| compound | space group | theory | resistivity times mean free path along worst axis [×10⁻¹⁶ Ω m²] |
|---|---|---|---|
| LaMg9Ni3 | C2/m | DFT (r2SCAN) | 21.5 |
| Y3Mg4Au4 | Immm | DFT (r2SCAN) | 21.4 |
| Sr2Ca3Ga4 | P21/c | DFT (r2SCAN) | 58.9 |
| Ti2V2Mo3 | C2/m | DFT (r2SCAN) | 17.5 |
| CaNi2P4 | Fddd | DFT (r2SCAN) | 33.3 |
| Ni5Al3Si2 | Cmcm | DFT (r2SCAN) | 26.4 |
| Nb2Au | Fmmm | DFT (r2SCAN) | 18.1 |
| GdNiAl4Ge2 | R-3m | DFT (r2SCAN) | 91.4 |
| YAuZn3 | P21/m | DFT (r2SCAN) | 19.2 |
| YFeIrGe2 | I-4m2 | DFT (r2SCAN) | 27.1 |
| V5Mn | Cmmm | DFT (r2SCAN) | 19.1 |
| Ba2PdAg3In4 | P-4m2 | DFT (r2SCAN) | 25.1 |
| Ca3Ni2Ge4 | C2/m | DFT (r2SCAN) | 70.9 |
| RhPt | R-3m | DFT (r2SCAN) | 3.65 |
| LaMg2Zn2In2 | R-3m | DFT (r2SCAN) | 41.1 |
| ScPdZn | P-62m | DFT (r2SCAN) | 15.4 |
| Sr7Ca3 | C2/m | DFT (r2SCAN) | 74.4 |
| Y6PtZn5 | Cmmm | DFT (r2SCAN) | 21.7 |
| SrAg | Cmcm | DFT (r2SCAN) | 23.0 |
| La3Y3Al22 | Cm | DFT (r2SCAN) | 28.6 |
| RhCu2Zn6 | C2/m | DFT (r2SCAN) | 14.0 |
| Y3CoAl3Si2 | P-62m | DFT (r2SCAN) | 37.3 |
| Y2MgIr4Ge3 | P-4m2 | DFT (r2SCAN) | 20.2 |
| LaPd8Bi2 | Immm | DFT (r2SCAN) | 37.4 |